Within LAK on r2SCAN geometries, an O atom (bonded to 2 In and 1 Zn at 1.92 to 2.13 Å) in a-InGaZnO<sub>4</sub> (low density, 5.24 g/cc) (defect-free, quenched sample 4) (remark: such values missed their lab check; a learned potential made the glass) is found to have a C_Q(¹⁷O) of 5.80 MHz.
Within rev-vdW-DF2, the reaction Mo(N(CH3)2)3(NH)* + H* → Mo(N(CH3)2)2(NH)* + HN(CH3)2* on Mo/N-terminated β-Mo2N(001) (remark: this method missed its lab check; the saddle is only one stage's, and another may be higher; DFT didn't follow the whole path) is found to have a reaction barrier referenced to the separately adsorbed reactants of 1.32 eV.
the reaction Ti(N(CH3)2)4(g) + 2 SiH3N(CH3)2(g) → TiSi2(s) + 6 CH3NCH2(g) + 6 H2(g) was studied in ωB97M-V with measured sublimation enthalpies and rev-vdW-DF2's formation energy of the solid (remark: this method missed its lab check), where its ΔH<sub>r</sub> at 298 K equals 6.20 eV.
Within RPBE ΔSCF on r2SCAN+rVV10 geometries, a Sn atom (bonded to 4 N, and to 2 Rh of the surface) of intact adsorbed Sn(NMe2)4 on uncovered (111) face of rhodium (coverage 1.01 per nm²) (remark: its lab check passed, but had no case like this; partly dissociated, with a bond stretched by over 18%; its calibration, in a metal, may not carry over; at best metastable, as a reacted form is lower) is found to have a BE(Sn 3d5/2) relative to the Fermi edge with single-line experimental calibration of 485.05 eV.